Computed values

calcium indium nitride (Ca<sub>3</sub>In<sub>2</sub>N<sub>4</sub>) (space group C2/m)
functional: DFT (r2SCAN)
net magnetization: 0.00 μB per atom

hafnium zirconium sulfide (HfZr<sub>2</sub>S) (space group P-6m2)
functional: DFT (r2SCAN)
net magnetization: 0.00 μB per atom

scandium copper beryllium phosphide (ScCuBeP<sub>2</sub>) (space group P3m1)
functional: DFT (r2SCAN)
net magnetization: 0.00 μB per atom

YbAuTl (space group P-62m)
functional: DFT (r2SCAN)
net magnetization: 0.00 μB per atom

mercury zinc chromium oxide (HgZnCr<sub>2</sub>O<sub>8</sub>) (space group Pm)
functional: r2SCAN+rVV10
net magnetization: 0.00 μB per atom

TiOF2 (space group P1)
functional: DFT (r2SCAN)
net magnetization: 0.00 μB per atom

ClNbO<sub>3</sub>Sn (space group Cc)
functional: DFT (r2SCAN)
net magnetization: 0.00 μB per atom

cesium sodium nickel arsenide (CsNaNi<sub>4</sub>As<sub>4</sub>) (space group P4/mmm)
functional: DFT (r2SCAN)
net magnetization: 0.00 μB per atom